With r2SCAN, we obtain for gold tin niobium sulfide (AuSnNb2S4) (space group P-3m1, #164) an Au–S nearest-neighbor distance of 2.32 Å, a Nb–S nearest-neighbor distance of 2.47 Å and a Sn–S nearest-neighbor distance of 2.81 Å.